Computed values

- Ni3 Pd1 Pt1 Zr1 (Cm), Cm site ordering, fraction of unlike pairs = 33%: HSE06 (remark: doubtful: it includes the strain energy of another functional's geometry) energy difference ΔE with respect to the R3m ordered configuration 11.15 meV/atom
- CdZn3Se3Te (Ima2): LDA (remark: doubtful: it includes the strain energy of another functional's geometry) energy difference ΔE with respect to the R3m ordered configuration 2.231 meV/atom
- Hg1 Se2 Zn1 (P-4m2), Pm site ordering, fraction of unlike pairs = 67%: Stillinger-Weber (force field) energy difference ΔE with respect to the R3m ordered configuration -7.036 meV/atom
- As1 Au3 K1 Na2 P1 (Cm), Cm site ordering: HSE06 (remark: doubtful: it includes the strain energy of another functional's geometry) energy difference ΔE with respect to the R3m ordered configuration 0.426 meV/atom
- Cd2 Hg2 S2 Se1 Te1 (P1): SCAN0 (remark: doubtful: it includes the strain energy of another functional's geometry) energy difference ΔE with respect to the R3m ordered configuration -11.39 meV/atom
- Pb7 Se3 Te4 (R-3m), R-3m site ordering, fraction of unlike pairs = 29%: vdW-DF-C09 (remark: doubtful: it includes the strain energy of another functional's geometry) energy difference ΔE with respect to the R3m ordered configuration -0.029 meV/atom
- Rb3 Se1 Ta1 Te3 (Cm), Cm site ordering, fraction of unlike pairs = 53%: PET-OMat-S (machine-learned potential) (remark: doubtful: a label or description may not fit the structure that was computed) energy difference ΔE with respect to the R3m ordered configuration -2.576 meV/atom
- Be3 S1 Te3 Zn1 (R3m), Cm site ordering, fraction of unlike pairs = 50%: r2SCAN energy difference ΔE with respect to the R3m ordered configuration 0.001 meV/atom
- As1 La1 Se1 Sr1 (P2/m): r2SCAN energy difference ΔE with respect to the R3m ordered configuration 17.64 meV/atom
- BaSr3O3 (Ima2): HSE06 energy difference ΔE with respect to the R3m ordered configuration 3.092 meV/atom
- Bi3 Sb1 Te6 (R-3m), R-3m site ordering, fraction of unlike pairs = 0%: r²SCAN+rVV10 energy difference ΔE with respect to the R3m ordered configuration -0.606 meV/atom
- As1 Au1 Cs5 P1 (R-3m), R-3m site ordering, fraction of unlike pairs = 100%: HSE06 energy difference ΔE with respect to the R3m ordered configuration -0.002 meV/atom
- Be1 S3 Te1 Zn3 (Imm2), Cm site ordering, fraction of unlike pairs = 42%: LDA (remark: doubtful: it includes the strain energy of another functional's geometry) energy difference ΔE with respect to the R3m ordered configuration 9.906 meV/atom
- Cr1 Nb1 Ta1 Ti1 W4 (R-3m), R-3m site ordering, fraction of unlike pairs = 0%: HSE06 (remark: doubtful: it includes the strain energy of another functional's geometry) energy difference ΔE with respect to the R3m ordered configuration -1.157 meV/atom
- Ta1 Ti3 V6 W2 (R-3m), R-3m site ordering, fraction of unlike pairs = 38%: HSE06 (remark: doubtful: it includes the strain energy of another functional's geometry) energy difference ΔE with respect to the R3m ordered configuration -1.235 meV/atom
- Bi3 In1 S6 (R-3m), R-3m site ordering, fraction of unlike pairs = 0%: HSE06+D3(BJ) (remark: doubtful: it includes the strain energy of another functional's geometry) energy difference ΔE with respect to the R3m ordered configuration 14.27 meV/atom
- Ag3 Nb1 Se1 Te3 (Ima2), Cm site ordering, fraction of unlike pairs = 42%: LDA (remark: doubtful: it includes the strain energy of another functional's geometry) energy difference ΔE with respect to the R3m ordered configuration 2.330 meV/atom
- Mo3 Se8 W1 (Cm): r²SCANh (remark: doubtful: it includes the strain energy of another functional's geometry) energy difference ΔE with respect to the R3m ordered configuration 0.246 meV/atom
- Ra1 S1 Sr1 Te1 (P21/m), Pm site ordering, fraction of unlike pairs = 50%: OFR2 (remark: doubtful: it includes the strain energy of another functional's geometry) energy difference ΔE with respect to the R3m ordered configuration -2.554 meV/atom
- Mo1 O6 W1 (P3m1), P3m1 site ordering, fraction of unlike pairs = 67%: HSE06 energy difference ΔE with respect to the R3m ordered configuration -0.335 meV/atom
- silver indium selenide (R3m), Pm site ordering, fraction of unlike pairs = 50%: RPA@r²SCAN (remark: doubtful: it includes the strain energy of another functional's geometry) energy difference ΔE with respect to the R3m ordered configuration -0.218 meV/atom
- As1 Be1 P1 Rb4 (P1): optB88-vdW (remark: doubtful: it includes the strain energy of another functional's geometry) energy difference ΔE with respect to the R3m ordered configuration 0.243 meV/atom
- Hg1 Mg3 Se3 Te1 (Ima2): SCAN (remark: doubtful: it includes the strain energy of another functional's geometry) energy difference ΔE with respect to the R3m ordered configuration 3.469 meV/atom
- Ga3AlN3P (R3m), Cm order with 50% unlike pairs: PBEsol energy difference ΔE with respect to the R3m ordered configuration 0.001 meV/atom